DFT results

At the r²SCAN+rVV10 level, a surface W atom (bonded to H and 10 W, and to C and Si of the adsorbate; 0.1 Å above the adsorbate-free surface's top heavy atom) beside reacted SiMe2(NMe2)2 (split into C5H15N2Si (on W) and CH3 (on W)) on bare W(110) (coverage 0.88 per nm²) (remark: other products may be lower) shows a W–H bond length of 2.11 Å, a shortest W–W bond length of 2.73 Å, a longest W–W bond length of 3.19 Å, a bond length between surface W and adsorbate C of 2.67 Å and a bond length between surface W and adsorbate Si of 2.85 Å.